Calculated properties

| crystal | symmetry | method | ΔH_f [eV per atom] |
|---|---|---|---|
| rhombohedral Na2Zn17 | R-3m, no. 166 | GGA-PBEsol | -0.02 |
| monoclinic Cu4MgZnGe2O8 | P2/m, no. 10 | GGA-PBEsol | -1.33 |